compound, symmetry, system, functional, remark, result
Ge(111) with one Br bonded to every outermost Ge atom, -, "etch step (*Ge)3GeBr + NH3(g) → (*Ge)3Ge(NH2) + HBr(g) (NH3 replacing Br), periodic surface cell, 1.25 nm² in area", rev-vdW-DF2//r2SCAN+rVV10, r2SCAN+rVV10 missed its lab check on barriers; a higher saddle may lie on the way; other bonds change too, "intrinsic activation energy (relative to the adsorbed reactant) 0.94 eV; E_TS relative to the separated reactants 0.80 eV; barrier for the reverse step, starting from the adsorbed products 0.37 eV; overall activation energy with desorption included, taken as the largest climb from any state to a later one 0.94 eV"
"initially bare Si(100), with buckled dimers (p(2×2)), after adding 10.2 Cl per nm²", -, "one impact of a neutral 25 eV Kr atom, incident along the normal, on a line that passes 1.55 Å from Cl 0.7 Å below the top and 1.81 Å from Cl 1.9 Å below the top, slab at 0 K, depths below the host's highest atom, negative above it", r2SCAN molecular dynamics, "one trajectory, not a mean", increase in potential energy at t = 558.6 fs 8.40 eV
monoclinic hafnia, -, "defect pair of scandium replacing hafnium and tantalum replacing hafnium (ScHf–TaHf), charge -1, spin 1/2, about C1 symmetry, nucleus: Sc with 7 O at 2.06 to 2.34 Å, part of the defect, 3.25 Å from the atom with the most spin", DFT-HSE06, transition-metal guests' couplings missed their lab check, ⁴⁵Sc hyperfine tensor eigenvalue closest to zero 4.03 MHz; intermediate-magnitude principal value of the ⁴⁵Sc hyperfine tensor 4.68 MHz; principal ⁴⁵Sc hyperfine coupling constant (largest in magnitude) 6.13 MHz; ⁴⁵Sc hyperfine A_iso (core-polarization term) -0.22 MHz
Cl diffusion along the Σ9 (114)[1-10] symmetric tilt grain boundary in fcc Rh, -, -, DFT-PBEsol, the same calculation in r2SCAN missed its lab check, "activation energy Q for diffusion parallel to [1-10], incl. any defect formation 1.80 eV; activation energy Q for diffusion parallel to [22-1], incl. any defect formation 2.55 eV"
ZrSi2, Cmcm, "Ni migration by the vacancy mechanism, on Si's site, paired with a vacancy of Si, axes c < a < b, rich limits set by the pure elements or spontaneous vacancies, ignoring other compounds", DFT-r2SCAN, this method missed its lab check; diffusion in real samples may be far faster, "E_a for diffusion, equilibrium c_v, Zr-rich 1.41 eV; E_a for diffusion, equilibrium c_v, Si-rich 2.20 eV"
amorphous In-Ga-Zn oxide (In:Ga:Zn = 2:1:3), -, "In atom (bonded to 5 O; 2.55 Å from the defect) at interstitial H (charge +1; as a hydroxyl; nearest metals In at 2.5 Å, In at 2.6 Å, Ga at 2.6 Å, Zn at 2.7 Å and In at 2.7 Å)", DFT-r2SCAN, "such values missed their lab check, which had only other elements; a learned potential made the glass", C_Q(¹¹⁵In) 252 MHz; electric field gradient asymmetry parameter 0.67
"H/Ge(001)-(2×1), H-covered everywhere but the reaction site", -, "reaction Ge2H6(g) → GeH3* + GeH3* (dissociative adsorption; GeH3 goes to the Ge atom and GeH3 to the Ga atom) at the two atoms of one dimer (bare Ge and bare Ga), slab model with a 2.56 nm² lateral cell", HSE06-D3(BJ)//r2SCAN+rVV10, not checked against measurements, reactant adsorption energy (negative if bound) -0.75 eV
α-Al2O3, R-3c, "Mg on Al's site next to Mg on Al's site, charge -1, spin 1/2, about C1 symmetry, nucleus: Al with 6 O at 1.83 to 2.01 Å, 1.83 Å from the atom with the most spin", r2SCAN on HSE06 geometries, -, aluminum-27 nuclear quadrupole coupling eQV_zz/h 3.08 MHz; ∫(ρ↑ − ρ↓) dV over the atom's Voronoi cell -0.007 electrons